| formula | system | method | remark | result |
|---|---|---|---|---|
| OH-terminated amorphous SiO2 (4.1 OH nm⁻²) | reaction O-H* + RuCpEt(CO)2 → O-RuEt(CO)2* + CpH (RuCpEt(CO)2 = dicarbonyl(cyclopentadienyl)(ethyl)ruthenium), supercell area of 1.45 nm² | HSE06-D3(BJ)//r2SCAN+rVV10 | r2SCAN+rVV10 missed its lab check on barriers; one patch of a glass that a learned potential made; the adsorbed and transition states count from slightly different forms of the surface; the reference surface relaxed to a lower form; the slab has a lower form | activation barrier from the adsorbed state 1.64 eV |
| H-terminated Si(001)-(2×1) with nonrebonded SB steps | reaction SiH3(g) + H* → SiH4(g) (abstraction by a radical) at a surface Si atom at a step's edge, surface supercell of 4.73 nm² | r2SCAN+rVV10 | this method missed its lab check on barriers; a barrierless path may exist; the surface has already gained unpaired spins | activation energy from the adsorbed state 0.26 eV; energetic span δE, max(E_j − E_i) with state j after state i, desorption included 0.26 eV |